Calculated properties

tetragonal Zn2In2Se3S (P4/mmm, no. 123); r²SCAN (remark: doubtful: the cell and its end members may not have kept one structure); mixing enthalpy with respect to Pm-3m In4Se3S and Pm-3m Zn4Se3S 11.60 meV per atom